compound & symmetry & system & theory & result \\
\hline
RbGdHf2O6 & Cmc21 & - & HSE06 & calculated band-gap energy 5.95 eV \\
Rb$_2$WO$_2$F$_4$ & Cm, monoclinic & - & HSE06 & calculated band-gap energy 5.87 eV \\
Cu3Ge & I4/mmm & - & r2SCAN & incompressibility 142 GPa \\
Cu$_6$HfTaTe$_7$I & R3m, rhombohedral & temperature: 300, bands: hse06, carriers: electrons, doping: 19 & phonons at Γ and the response to a field (r²SCAN+rVV10) & static dielectric constant ε$_s$ (AMSET input) 8.6; effective PO phonon energy ħω_PO 16 meV \\
KBaHfTaO$_6$ & F$\bar{4}$3m, cubic & - & r2SCAN & ΔH$_f$ -3.30 eV atom⁻¹ \\
(111)-oriented MgMnB$_4$ surface & Pbam, orthorhombic & - & r2SCAN & surface energy per unit area 2.36 J/m^2 \\
YAlS3 & Pnma & (101) surface & r2SCAN & surface energy per unit area 0.70 J/m^2 \\
Co$_{21}$Ge$_2$B$_6$ & Fm$\bar{3}$m, cubic & - & r2SCAN & crystallographic density D$_x$ 8.59 g/cm³; formation energy with respect to competing phases 27 meV per atom; atomization energy per atom 5.08 eV atom⁻¹; Fermi-level density of states 0.78 per eV per atom \\